Computed values

Compound & Case & Functional & Harmonic wave number ν̃ of vibration 1 of 6 in order of increasing energy [1/cm] & Harmonic wave number ν̃ of vibration 2 of 6 in order of increasing energy [1/cm] & Harmonic wave number ν̃ of vibration 3 of 6 in order of increasing energy [1/cm] & Harmonic wave number ν̃ of vibration 4 of 6 in order of increasing energy [1/cm] & Harmonic wave number ν̃ of vibration 5 of 6 in order of increasing energy [1/cm] & Harmonic wave number ν̃ of vibration 6 of 6 in order of increasing energy [1/cm] \\
\hline
gaseous ZrH3⁺ & singlet, cation of: zirconium trihydride & ωB97X-D3(BJ) & 421 & 540 & 540 & 1863 & 1863 & 1899 \\